Calculated properties

r²SCAN+rVV10 run on GaN(0001), with OH on three in four of the top Ga atoms and H2O on the rest, band of the Ga-O stretch of OH bonded to Ga (mixed with the torsion of OH bonded to Ga; 10 modes per cell), 1.0 nm² cell (remark: the slab has an unscreened polarization field) finished: mean bond length ⟨r⟩ of the stretching bonds = 1.849 Å, interatomic force constant along the bond axis, from the Cartesian Hessian = 14.4 eV/Å²
HSE06 on r²SCAN geometries run on amorphous InZnO_x (In/Zn = 2/1), O atom (bonded to 3 In and 1 Zn at 2.15 to 2.39 Å), non-defective cell, melt-quench realization 5 (remark: such values missed their lab check; a learned potential made the glass; the sign means little, as η is near 1) finished: nuclear quadrupole coupling constant C_Q of ¹⁷O = -2.79 MHz
r²SCAN-D4//ωB97X-D3(BJ) run on gas-phase reaction of the precursor Rh(hfac)(CO) with the co-reactant CH₄, giving RhH(hfac)(CH₃)(CO) by oxidative addition, hfac: hexafluoroacetylacetonate (remark: the same calculation in ωB97M-V missed its lab check on activation energies) finished: TS enthalpy at 298 K relative to separated reactants (singlet pathway, step 2 of 2) = -52.5 kJ mol⁻¹
PBE0-D3(BJ) on r²SCAN+rVV10 geometries run on Si₄O₅N₂ in the amorphous state, reaction Si-O + H2 → Si-H + H-O of one molecule with one Si-O bond, typical-bond average, N = 3 (remark: the same calculation in r2SCAN+rVV10 missed its lab check on reaction energies; a learned potential made the glass; at some sites the attacked bond doesn't fully break) finished: overall reaction energy from the free gas molecule and guest-free glass to the product (negative if downhill) = 1.95 eV
DD-PBE0 on HSE06 geometries run on zincblende SiGe (space group No. 216), substitutional W impurity at the Si site (W_{Si}), an ordered alloy, charge 0, spin 1, about Td symmetry, nucleus: W with 4 Ge at 2.48 to 2.49 Å, part of the defect and with the most spin (remark: transition-metal guests' couplings missed their lab check; much of the isotropic part may be the PAW potential's error; the PAW potential made test molecules' isotropic parts too large; the orbital term is left out, and may be large; the isotropic part lacks core polarization) finished: ¹⁸³W Fermi contact coupling a_iso = -47.4 MHz
ωB97X-D3(BJ) run on the transition state of the gas-phase ligand exchange MoCp2Cl2 + AlCl3 → MoCpCl3 + AlCpCl2, triplet path, step 1 of 2 finished: Al–C distance (bond formed in the reaction) = 2.14 Å, Al-C MBO (bond formed on reaction) = 0.63
DFT (r2SCAN) run on amorphous GaZnO_x (Ga/Zn = 1/1), Ga atom (bonded to 4 O; 3.65 Å from the defect) at an O vacancy holding one H (charge +1; as H on metal; the missing O was bonded to 2 Ga and 1 Zn; nearest metals Ga at 1.8 Å, Zn at 2.1 Å, Ga at 2.8 Å, Zn at 2.9 Å and Ga at 3.2 Å) (remark: such values missed their lab check; a learned potential made the glass) finished: nuclear quadrupole coupling constant C_Q of ⁷¹Ga = 12.2 MHz, asymmetry η_Q of the quadrupole coupling tensor = 0.86
DD-PBE0 on HSE06 geometries run on c-In₂O₃, substitutional Bi impurity at the In site (Bi_{In}), charge +1, spin 1/2, on the In site with 6 O at a mean 2.19 Å, about C2 symmetry, nucleus: O with 3 In at 2.16 to 2.25 Å and 1 Bi at 2.25 Å, 2.25 Å from the atom with the most spin, mean of 2 alike finished: a_iso(¹⁷O) = -40.1 MHz, electron–nuclear dipolar coupling constant T for ¹⁷O (A∥ = A_iso + 2T) = -19.3 MHz, ¹⁷O quadrupole coupling constant = 0.67 MHz, local spin population from Voronoi analysis = 0.113 electrons
r²SCAN-D4//ωB97X-D3(BJ) run on encounter complex for gas-phase conversion of Al(C₂H₅)₃ and SiCl(CH₃)₃ into Al(C₂H₅)₂Cl and Si(CH₂CH₃)(CH₃)₃ by ligand exchange, singlet spin state (remark: not checked against measurements) finished: enthalpy minus the summed enthalpies of the isolated reactants, all at 298 K = -38.5 kJ mol⁻¹
r²SCAN+rVV10 run on amorphous SiO2 with 4.1 F per nm², ligand transfer F* + HI → I* + HF, which hands I to a top Si atom (originally bonded to 3 O and 1 F), 1.45 nm² cell (remark: one patch of a glass that a learned potential made; the surface is metastable, as it has a lower form) finished: zero-point correction to the activation barrier from the adsorbed state = 0.00 eV, difference in zero-point vibrational energy between the transition state and the separated reactants = 0.03 eV, ZPVE correction to the adsorption energy before reaction = 0.03 eV, ΔE_ZPE for the reaction, from isolated reactants to isolated products = 0.04 eV
hybrid DFT (HSE06) run on Ga7AlAs8 (space group F-43m), Ti on Ga's site, an ordered alloy, on the 24g site with 4 As neighbours at a mean 2.46 Å, with the pure elements as reservoirs (remark: a hybrid suits this metal reservoir poorly; not checked against measurements) finished: formation energy with the Fermi level at midgap = 0.33 eV, lowest-formation-energy charge state at midgap = 0.00 e, formation energy in the +1 charge state with the Fermi level at the valence band maximum = 0.01 eV, formation energy in the 0 charge state with the Fermi level at the valence band maximum = 0.33 eV, formation energy in the -1 charge state with the Fermi level at the valence band maximum = 1.60 eV
RPBE on rescaled r²SCAN geometries run on Mo (space group No. 229), substitutional Cu-S pair (both on Mo sites), supercell size: 108 sites (remark: the same calculation in r2SCAN missed its lab check on indium's pairs in Cu and Ag) finished: maximum binding energy among the configurations examined (attraction positive) = 0.235 eV
HSE06 on r²SCAN geometries run on amorphous InZnO_x (In/Zn = 5/1), O atom (bonded to 4 In; 1.98 Å from the defect) at an O vacancy holding one H (charge -1; as H on metal; the missing O was bonded to 3 In; nearest metals In at 1.7 Å, In at 2.0 Å, In at 2.3 Å, In at 2.9 Å and Zn at 3.4 Å) (remark: such values missed their lab check; a learned potential made the glass; the structure isn't a minimum in HSE06; it may ionize in a larger cell; metals trap two of the electrons, and in HSE06 such forms are almost never as stable as charge +1) finished: nuclear quadrupole coupling constant C_Q of ¹⁷O = -2.03 MHz
DFT (r2SCAN) run on a Ge dangling bond (backed by two Si and one Ge) near the interface of SiO2 on relaxed Si0.5Ge0.5(001), 0.5 Å into the Si0.5Ge0.5 from interface 2, total charge 0, reaction: Ge• + HCl → Ge-Cl + H (remark: one path at one site in one model; a route with other bond changes is lower; the released atom ends up bonded, not free; not checked against measurements) finished: E_TS − E_IS = 0.50 eV, energy of the transition state relative to the final state = 1.20 eV
RPBE//rev-vdW-DF2 run on elementary step COH* → OH* + C* on Ni₂Al₃(10-11) with Al termination (remark: not checked against measurements) finished: surface reaction energy ΔE, each adsorbate in its own cell = -2.19 eV
r²SCAN on HSE06 geometries run on diamond cubic Si (space group No. 227), defect pair of Sb at a substitutional site and Pt at a substitutional site (Sb_{Si}–Pt_{Si}), charge 0, spin 1/2, about Cs symmetry, nucleus: Si with 4 Si at 2.35 to 2.36 Å, 5.91 Å from the atom with the most spin, mean of 2 alike finished: local spin population from Voronoi analysis = 0.030 electrons
DFT (r2SCAN) run on an O vacancy with added 2 H near the interface of SiO2 on Si(001) (model 2), 0.2 Å into the amorphous SiO2 from interface 1 (remark: one site in one model; not checked against measurements) finished: binding energy (positive if bound) relative to 2 separate atoms of interstitial H 5.3 Å into the amorphous SiO2 (Fermi level at the VBM of Si) = 3.45 eV, binding energy (positive if bound) relative to 2 separate atoms of interstitial H 5.3 Å into the amorphous SiO2 (Fermi level at mid-gap of Si) = 4.21 eV, binding energy (positive if bound) relative to 2 separate atoms of interstitial H 5.3 Å into the amorphous SiO2 (Fermi level at the CBM of Si) = 4.20 eV
r²SCAN ΔSCF run on amorphous indium gallium zinc oxide with an atomic ratio of In:Ga:Zn = 3:1:1, O atom (neighbours Zn at 1.84 Å (which has 4 O), In at 2.01 Å (5 O), In at 2.06 Å (5 O); 2.86 Å from the defect) at an O vacancy holding one H (charge +1; as H on metal; the missing O was bonded to 2 In, 1 Ga and 1 Zn; nearest metals Ga at 1.8 Å, Zn at 2.3 Å, In at 2.6 Å, In at 2.9 Å and In at 3.1 Å) (remark: not checked against measurements; a learned potential made the glass; without the cell's charged background, about 0.2 eV higher per unit of positive charge) finished: ΔBE(O 1s) relative to the O mean in the defect-free film = -0.10 eV
PBEsol ΔSCF on r²SCAN+rVV10 geometries run on bare Pt(111), F atom (bonded to Pt of the surface; one of 2 alike) of reacted XeF2 (split into Xe (on Pt) and 2 × F (on Pt)), coverage 0.94 per nm² (remark: its lab check passed, but had no case like this; other products may be lower) finished: F 1s core-level binding energy (CLBE, Fermi-level reference, aligned to one measured peak) = 681.57 eV
hybrid DFT (HSE06) run on cubic BAs, substitutional Ti impurity at the B site (Ti_{B}), most stable configuration of each charge state (remark: not checked against measurements) finished: formation enthalpy change ΔH_f of the defect (q = +1, E_F = E_VBM) at -1.5% hydrostatic volumetric strain = 194 meV, formation enthalpy change ΔH_f of the defect (q = +1, E_F = E_VBM) at +1.5% hydrostatic volumetric strain = -192 meV, change in defect formation energy at -2% biaxial strain in the (001) plane, most favorable orientation, charge state +1, Fermi level at the VBM = 472 meV, change in defect formation energy at +2% biaxial strain in the (001) plane, most favorable orientation, charge state +1, Fermi level at the VBM = -222 meV, strain-induced shift in formation energy for the lowest-energy defect orientation, uniaxial stress along [110], -1% strain, q = +1, E_F = E_VBM = 87 meV, strain-induced shift in formation energy for the lowest-energy defect orientation, uniaxial stress along [110], +1% strain, q = +1, E_F = E_VBM = -124 meV
DFT-PBEsol run on p(2×2) buckled-dimer reconstruction of clean Ge(100), band of the symmetric N-C stretch of CH3 bonded to N (the lower in wavenumber of 2 such; one mode per cell) at the reacting site after the step Hf(NMe2)4 → Hf(NMe2)3* + NMe2*, slab model with a cell area of 1.3 nm² (remark: another conformer than in r2SCAN+rVV10; the product may have lower forms) finished: mean bond length ⟨r⟩ of the stretching bonds = 1.465 Å
DFT (r2SCAN) run on InGaZnO₄ in the amorphous state, Ga atom (bonded to 5 O; to 4 O without the defect; 2.59 Å from the defect) at an O vacancy with one H 2.6 Å away (charge -1; as H on metal; the missing O was bonded to 1 In, 1 Ga and 1 Zn; the metals nearest to the vacant site are In at 1.5 Å, Ga at 1.6 Å, Ga at 2.6 Å, Ga at 3.5 Å and Ga at 3.6 Å) (remark: not checked against measurements; a learned potential made the glass; the structure isn't a minimum in HSE06; metals trap two of the electrons, and in HSE06 such forms are almost never as stable as charge +1; without the cell's charged background, about 0.2 eV higher per unit of positive charge; with the core hole its sign may differ) finished: initial-state Ga 1s core-level binding energy shift relative to the Ga average in the defect-free film = -0.09 eV, Ga 1s binding energy shift in the initial-state approximation, relative to the same atom without the defect = -0.17 eV
r²SCAN ΔSCF on r²SCAN+rVV10 geometries run on amorphous Ta₂O₅ with a surface OH density of 4.7 nm⁻², Ti atom (in C4H12N2Ti; bonded to 2 N, and to 3 O of the surface) of the adsorbed product of the step O-H* + O-Ti(NMe2)3* → (O)2Ti(NMe2)2* + HNMe2 (earlier: Ti(NMe2)4 binds at O-H and loses NMe2 as HNMe2), adsorbed at an areal density of 0.79/nm² (remark: not checked against measurements; one small patch, and a learned potential made the glass; the surface is metastable, as it has a lower form; the product may have lower forms; less sure for a transition metal in a compound) finished: core-level Ti 2p3/2 binding-energy shift (relative to Ti bonded to 4 N in gaseous Ti(NMe2)4) = 0.38 eV, initial-state part of the Ti 2p3/2 shift (relative to Ti bonded to 4 N in gaseous Ti(NMe2)4) = 1.15 eV, final-state (screening) part of the Ti 2p3/2 shift (relative to Ti bonded to 4 N in gaseous Ti(NMe2)4) = -0.77 eV
DFT-PBEsol run on Ag-for-Ti substitution at the (113) twin interface in TiSi₂ with the C54 structure, one impurity atom per 0.72 nm², a being the shortest cell edge and c the longest (remark: not checked against measurements) finished: minimum segregation energy over all sites, relative to a substitutional site in bulk TiSi₂ (negative if bound) = -1.52 eV